Compound  Space group  Case  Method  Remark  Result
SrAu₂AgZn₂ (112̄0)  No. 164  4.5 Å film  r2SCAN+D4  doubtful  work function 3.79 eV
MnIr₅ (010)  No. 65  22.7 Å film  DFT-PBEsol  -  density of states within about 0.2 eV of the Fermi level 0.945 states/eV per atom; spin polarisation near the Fermi level 20.78 %; largest spin moment on one atom 2.269 μB